Simulation summary

compound  symmetry  case  theory  remark  result
ordered SrMg₀.₅Zn₀.₅  -  thin film exposing the (110) face, about 8 Å thick, with In for the outermost Mg  r2SCAN  doubtful  density of states within about 0.2 eV of the Fermi level 0.934 states/eV per atom
CaPt₂GeSi  No. 129  (100) facet, 8.5 Å film  r2SCAN  -  density of states within about 0.2 eV of the Fermi level 0.528 states/eV per atom
ScAuIn  P63/mmc  (10-10) surface, 8.3 Å film  HSE06  -  density of states within about 0.2 eV of the Fermi level 0.469 states/eV per atom
Y₃Pt₂Ga₄ intermetallic  No. 12  -  r2SCAN  -  density of states within about 0.2 eV of the Fermi level 0.313 states/eV per atom
Ti2TaGe  P4/mmm  (110) surface, 9.4 Å film  r2SCAN+SOC  -  density of states within about 0.2 eV of the Fermi level 0.916 states/eV per atom
hafnium nitride  No. 194  (101̄0) facet, 5.4 Å film  PBEsol  doubtful: the average over energy may be far from the value at the Fermi level itself, and can even change the other way  density of states within about 0.2 eV of the Fermi level 0.490 states/eV per atom
Mg₂Ga₂Al₃ intermetallic  No. 12  -  r2SCAN  -  density of states within about 0.2 eV of the Fermi level 0.264 states/eV per atom
Cr₄Ga intermetallic  No. 87  -  TM  -  density of states within about 0.2 eV of the Fermi level 0.703 states/eV per atom
Sc6Sn2N  Fm-3m  (111) surface, 15.4 Å film  HSE12  -  density of states within about 0.2 eV of the Fermi level 0.750 states/eV per atom
TiVC (titanium vanadium carbide)  No. 119  (100) facet, 6.2 Å film  r2SCAN  -  density of states within about 0.2 eV of the Fermi level 0.687 states/eV per atom
Co₂Pd₆Ni intermetallic  No. 69  (100) facet, 7.6 Å film  LDA  -  density of states within about 0.2 eV of the Fermi level 1.396 states/eV per atom; spin polarisation near the Fermi level -74.60 %; largest spin moment on one atom 2.107 μB
LaRhSiN  No. 129  (100) facet, 7.9 Å film  PBEsol  -  density of states within about 0.2 eV of the Fermi level 0.377 states/eV per atom